Simulation summary

- InGaAl4N6 [Cm, no. 8], neutral vacant nitrogen site (site 5 of 6), periodic cell with 36 atoms: r2SCAN+rVV10 theoretical largest eigenvalue gap in the neighborhood of the Fermi level 2.267 eV, theoretical energy separation between the highest filled and lowest empty states 0.000 eV
- wurtzite SiC: HSE theoretical largest eigenvalue gap in the neighborhood of the Fermi level 3.210 eV, theoretical energy separation between the highest filled and lowest empty states 3.210 eV [lab value: band gap 3.3 eV (2H)]
- wurtzite AlP [P63mc]: HSEsol theoretical largest eigenvalue gap in the neighborhood of the Fermi level 2.593 eV, theoretical energy separation between the highest filled and lowest empty states 2.593 eV [lab value: AlP (sphalerite, F-43m): band gap 2.5 eV (298 K)]
- K4Ta2Sb2O11N [P4mm, no. 99], middle one of the dopant pairs: B3LYP (remark: doubtful) theoretical largest eigenvalue gap in the neighborhood of the Fermi level 1.948 eV